compound  space group  system  theory  remark  result
elementary step Si2Cl6* → SiCl2SiCl3* + Cl* on the Co/Si-terminated CoSi(100) surface precovered by 2.6 Me-amd nm⁻²  -  1.56 nm² cell, Me-amd: N,N'-dimethylacetamidinate  harmonic transition-state theory on r2SCAN+rVV10//rev-vdW-DF2  the same calculation in rev-vdW-DF2 missed its lab check on clean surfaces' barriers; the saddle has no imaginary mode on a rigid slab; the slab's lower magnetic state isn't used; may be too fast, as any rise to the separated fragments isn't counted  log10 of the forward rate constant in s⁻¹ at 200 °C 10.9; log10 of the forward rate constant in s⁻¹ at 300 °C 11.2; log10 of the forward rate constant in s⁻¹ at 400 °C 11.4; decadic logarithm of the reactive sticking coefficient at 300 °C in the absence of blocking by the layer 0.0
clean vicinal Si(001)-2×1 with rebonded SB steps  -  reaction Ge2H6(g) → Ge2H5* + H* (dissociative adsorption) at the two atoms of the upper terrace's last dimer (bare Si and bare Si), 4.73 nm² simulation cell  rev-vdW-DF2//r2SCAN+rVV10  r2SCAN+rVV10 missed its lab check on barriers; the steps were kept buckled, though a level form with spins is lower in some methods  E_a from the adsorbed state 0.47 eV; TS energy vs. separated reactants -0.24 eV; reverse activation barrier E_a(rev) 2.00 eV; energetic span of the reaction path (largest rise from any state to a later one) 0.47 eV
α-Al2O3  R-3c  Ga on Al's site next to Ge on Al's site, charge 0, spin 1/2, about C3 symmetry, nucleus: O with 3 Al at 1.83 to 1.96 Å and 1 Ge at 1.97 Å, 1.97 Å from the atom with the most spin, mean of 3 alike  r2SCAN on HSE06 geometries  this charge is never the stable one  C_Q(¹⁷O) 2.50 MHz; integrated spin magnetization in the atom's Voronoi volume 0.120 electrons
gaseous Mo(MeCp)2  -  name: bis(methylcyclopentadienyl)molybdenum  B2GP-PLYP-D3(BJ)//ωB97X-D3(BJ)  this method's mean absolute error is over its lab check's limit  electron affinity (adiabatic) 0.70 eV
interstitial H atom beneath the Ru(10-10) surface  -  H coverage of 1.4 atoms/nm², most favorable site 2.15 to 4.3 Å beneath the surface  r2SCAN+rVV10 on rescaled rev-vdW-DF2 geometries  -  H solution energy relative to half a gas-phase H2 molecule (negative if exothermic) 0.33 eV
periclase (MgO)  -  B_Mg–B_Mg, charge -1, C2v symmetry, local vibrational mode: the 4th highest of 5, shared by the defect's B and B  r2SCAN  its lab check passed, but had no case like this  ν_harm 829 cm-1; harmonic vibrational wavenumber after ¹¹B → ¹⁰B substitution at both B sites of the defect 855 cm-1
hydrogen interstitial close to the amorphous HfO2/amorphous Al2O3 interface  -  depth of 1.1 Å in amorphous Al2O3 from interface 1, 1 O neighbor(s) in charge state +1, 1 Al and 1 Hf neighbor(s) in charge state -1  HSE06  one site in one model; its depth differs with its charge  total spin magnetic moment (q = +1) 0.00 μ_B; closest-neighbor bond length of the H atom, to O, charge state +1 0.986 Å; IAO charge of the H atom, charge state +1 0.39 e
first transition state in the aqueous cleavage of the Zr-N bond of Zr(OH)3-NH2 (a cluster model of the oxidised surface of a nitride of Zr) by HF2⁻  -  3 further explicit waters, etchant at 1 mol/L, a path on which the metal first binds the new group; at this point: Zr-F forms  ωB97M-V/SMD//B3LYP-D4  -  Wiberg bond index (WBI) for the incipient Zr–F bond 0.10
Nb adatom on Rh(110)  -  -  transition-state theory on r2SCAN+rVV10 with PBEsol's prefactor  this method missed its lab check on barriers; the adatom is metastable, as it's lower once it enters or rearranges the surface; the slab's magnetism may be an artefact  Γ_hop per path in the easiest direction at 25 °C 8.1e+07 s⁻¹; Γ_hop per path in the easiest direction at 100 °C 6e+08 s⁻¹; Γ_hop per path in the easiest direction at 250 °C 5.9e+09 s⁻¹; Γ_hop per path in the easiest direction at 400 °C 2.1e+10 s⁻¹
MoS2  P63/mmc  2H polytype, in tension along [10-10], other stresses relaxed  optB88-vdW  not checked against measurements  engineering strain at the peak of the tensile stress–strain curve 25 %
monoclinic HfO2  -  Li_i–Sr_Hf, charge 0, spin 1/2, about C1 symmetry, nucleus: Hf with 7 O at 2.02 to 2.70 Å and 1 Li at 2.57 Å, 2.7 Å from the atom with the most spin  PBEsol on HSE06 geometries  this charge is never the stable one; the isotropic part lacks core polarization  isotropic hyperfine coupling constant of ¹⁷⁷Hf -11.1 MHz; dipolar ¹⁷⁷Hf hyperfine coupling constant T (A∥ = a_iso + 2T) -0.20 MHz
hexagonal Re  P63/mmc  free-standing 0.65 nm diameter [0001] nanowire, periodic cell of 10 atoms, current parallel to the wire, at 300 K  PBEsol on rescaled r2SCAN geometries  not checked against measurements  ballistic conductance 6.02 G₀; area-normalized ballistic conductance 1.42 ×10¹⁵ S/m²; conductance per unit cross section relative to bulk in the ballistic limit 0.928; conductivity normalised by its bulk value at the same constant τ 0.719
the reaction SiF2CH3* → SiFCH3* + F* on Co/Si-terminated CoSi2(110)  -  -  r2SCAN+rVV10//rev-vdW-DF2  the same calculation in rev-vdW-DF2 missed its lab check  forward activation barrier from the adsorbed reactant 0.44 eV
adsorbate-free RuAl(110)  -  ordered monolayer of the phosphonic acid C6H2F5O3P (R-PO(OH)2 → RPO3H* + ½ H2, R = pentafluorophenyl), coverage 3.99 molecules nm⁻², 2 per surface cell  rev-vdW-DF2  not checked against measurements; r2SCAN+rVV10's magnetism here may be an artefact  energy change per molecule on reaction of the gas with the uncoated surface (negative if energy is released) -2.34 eV; ΔE_rxn per unit area (vs uncoated surface + gas, negative if exothermic) -9.3 eV/nm²; work function of the surface without the monolayer 4.95 eV
(100)-oriented Ge slab with a 2×1 reconstruction and every dimer atom singly terminated by Cl  -  recoil ejection of GeCl from the surface, group recoil of GeCl at polar 50° from the outward normal, random open azimuth, Ge of the group 2.03 Å below the topmost atom with 3 bonds to surface Ge atoms, 1.28 nm² slab cell, 0 K  PBEsol on r2SCAN geometries  the same calculation in r2SCAN missed its lab check on differences between elements' cohesive energies  unrelaxed removal energy of neutral GeCl (all atoms fixed) 4.69 eV
tetragonal Ti2CN  I41/amd  migration of the oxygen interstitial, at the energy minimum O displaces one N atom and sits on its lattice site  r2SCAN+rVV10 on rescaled r2SCAN geometries  not checked against measurements; the lowest interstitial has a host atom off its site, which may take a high barrier to reach; in the undisturbed crystal it would dissolve less, bind to vacancies much more strongly and perhaps move faster; reaching this path from the most stable site may cost more  E_m (3D diffusion, without ZPE) 1.77 eV; migration energy E_m for three-dimensional diffusion including r2SCAN ZPE 1.78 eV